Calculated properties

1. ordered Hf0.125Zr0.875C (#12): PBE V/N 13.0 Å3/atom